We ran r2SCAN meta-GGA on BaCrO4 in I4_1/a, tetragonal (-1.5% [100] uniaxial strain, lateral dimensions fixed) and found that its mean distance to the nearest neighbour is 1.837 Å, its shortest distance from Cr to its first shell of neighbours is 1.654 Å and its longest distance from Cr to its first shell of neighbours is 1.656 Å.
When Y3CoAl3Si2 in P-62m, hexagonal ([0001], [1-100] shear strain component = +4.5%) is calculated with r2SCAN meta-GGA, the mean distance to the nearest neighbour is 2.666 Å, the shortest distance from Co to its first shell of neighbours is 2.549 Å and the longest distance from Co to its first shell of neighbours is 2.776 Å.
When Ru5Ir in Cmmm (on the lattice of Fe5Ir) is calculated with DFT (PBEsol), the mean distance to the nearest neighbour is 2.470 Å and the mean distance from the Ru site to its 8 nearest neighbours is 2.480 Å.
We ran r²SCAN+D3(BJ) on K2Ga2S3Se in R3m, rhombohedral (lattice parameters set to Tl2Ga2S3Se values) and found that its mean distance to the nearest neighbour is 2.614 Å and its mean distance from the K site to its 4 nearest neighbours is 2.923 Å.
When γ-TiCu in P4/nmm (+0.75% shear strain between [110] and [001]) is calculated with r2SCAN meta-GGA, the mean distance to the nearest neighbour is 2.570 Å, the shortest distance from Ti to its first shell of neighbours is 2.612 Å and the longest distance from Ti to its first shell of neighbours is 3.147 Å.
When Ca2Co2CuO5 in Amm2, orthorhombic (+2% (001) biaxial strain, out-of-plane dimension fixed) is calculated with r2SCAN meta-GGA, the mean distance to the nearest neighbour is 2.037 Å, the shortest distance from Cu to its first shell of neighbours is 1.944 Å and the longest distance from Cu to its first shell of neighbours is 1.963 Å.
We ran r2SCAN meta-GGA on Ti9Al3C2N in P-3m1, trigonal (-3.6% (10-10) biaxial strain, out-of-plane dimension fixed) and found that its mean distance to the nearest neighbour is 2.181 Å, its shortest distance from N to its first shell of neighbours is 2.001 Å and its longest distance from N to its first shell of neighbours is 2.044 Å.
When IrGe in Pnma (+5.4% shear strain between [100] and [001]) is calculated with r2SCAN meta-GGA, the mean distance to the nearest neighbour is 2.464 Å, the shortest distance from Ge to its first shell of neighbours is 2.443 Å and the longest distance from Ge to its first shell of neighbours is 2.649 Å.
When Ba2PdGa3 in Fmmm, orthorhombic is calculated with r2SCAN meta-GGA (remark: doubtful), the mean distance to the nearest neighbour is 2.830 Å and the lattice constant c is 15.02 Å.
When LaYSn2Sb2O12 in P31m, trigonal (+2.25% (0001) biaxial strain, out-of-plane dimension fixed) is calculated with r2SCAN meta-GGA, the mean distance to the nearest neighbour is 2.080 Å, the shortest distance from La to its first shell of neighbours is 2.344 Å and the longest distance from La to its first shell of neighbours is 2.344 Å.
When BaCuSO in Pmmm, orthorhombic (+1.5% [001] uniaxial strain, lateral dimensions fixed) is calculated with r2SCAN meta-GGA, the mean distance to the nearest neighbour is 2.408 Å, the shortest distance from S to its first shell of neighbours is 2.182 Å and the longest distance from S to its first shell of neighbours is 2.182 Å.
When MgCdMn4S2Se4 in P1, triclinic (lattice parameters set to MgCdZn4S2Se4 values) is calculated with DFT (PBEsol), the mean distance to the nearest neighbour is 2.401 Å and the mean distance from the Mn site to its 4 nearest neighbours is 2.421 Å.
We ran r2SCAN meta-GGA on SrCu3InSe4 in Ama2, orthorhombic (lattice parameters set to SrCu3InS4 values) and found that its mean distance to the nearest neighbour is 2.432 Å and its mean distance from the Se site to its first shell of neighbours is 2.433 Å.
When Pb4Hf3O10 in I4/mmm, tetragonal (lattice parameters set to Ba4Hf3O10 values) is calculated with r2SCAN meta-GGA, the mean distance to the nearest neighbour is 2.238 Å and the mean distance from the Pb site to its first shell of neighbours is 2.919 Å.
We ran r2SCAN meta-GGA on LaAlRu2O6 in R3, rhombohedral (lattice parameters set to LaScRu2O6 values) and found that its mean distance to the nearest neighbour is 2.028 Å and its mean distance from the Al site to its 6 nearest neighbours is 1.970 Å.
We ran DFT (PBEsol) on Fe6Sc2N in P4/mmm, tetragonal (lattice parameters set to Fe6Ga2N values) and found that its mean distance to the nearest neighbour is 2.156 Å and its mean distance from the Sc site to its 12 nearest neighbours is 2.579 Å.
When Ag2CO3 in P21/m (+2% uniaxial strain along [001], other dimensions held) is calculated with HSE06 hybrid DFT, the mean distance to the nearest neighbour is 1.594 Å, the shortest distance from Ag to its first shell of neighbours is 2.209 Å and the longest distance from Ag to its first shell of neighbours is 2.515 Å.
We ran r²SCAN+D3(BJ) on α-Bi2SeO5 ([001], [100] shear strain component = +1.8%) and found that its mean distance to the nearest neighbour is 1.928 Å, its shortest distance from O to its first shell of neighbours is 1.695 Å and its longest distance from O to its first shell of neighbours is 2.447 Å.
When Y2OS2 in P4/nmm, tetragonal (lattice parameters set to Bi2OS2 values) is calculated with r²SCAN+D3(BJ), the mean distance to the nearest neighbour is 2.469 Å and the mean distance from the Y site to its first shell of neighbours is 2.539 Å.
When Ni3B in I-42m, tetragonal (lattice parameters set to Fe3B values) is calculated with DFT (PBEsol), the mean distance to the nearest neighbour is 2.091 Å and the mean distance from the Ni site to its first shell of neighbours is 2.450 Å.
We ran r2SCAN meta-GGA on Bi2TaNbO8 in P2/c, monoclinic (lattice parameters set to Bi2TaVO8 values) and found that its mean distance to the nearest neighbour is 1.921 Å and its mean distance from the Nb site to its 4 nearest neighbours is 1.836 Å.
We ran DFT (PBEsol) on FePt2Ga in I4/mmm, tetragonal (+2% [001] uniaxial strain, lateral dimensions fixed) and found that its mean distance to the nearest neighbour is 2.701 Å, its shortest distance from Pt to its first shell of neighbours is 2.701 Å and its longest distance from Pt to its first shell of neighbours is 2.758 Å.
We ran r2SCAN meta-GGA on MnRu3 in Pmmn, orthorhombic (+2.4% (001) biaxial strain, out-of-plane dimension fixed) (remark: doubtful) and found that its mean distance to the nearest neighbour is 2.638 Å, its shortest distance from Mn to its first shell of neighbours is 2.627 Å and its longest distance from Mn to its first shell of neighbours is 2.724 Å.
When La2AlO2 in I4/mmm, tetragonal (lattice parameters set to La2InO2 values) is calculated with r2SCAN meta-GGA, the mean distance to the nearest neighbour is 2.657 Å and the mean distance from the Al site to its 20 nearest neighbours is 4.034 Å.